First-principles data

Calculations on Sc3Ti5N8 (space group R-3m, no. 166) with r²SCAN with the coupling to phonons yield a Sommerfeld coefficient γ in r2SCAN of 20.52 mJ/(mol K²).

Calculations on LaNb3O9 (space group C2/m, no. 12) with HSE06, of the electrons alone, at long wavelengths yield a birefringence of 0.069 and a refractive index of 2.211.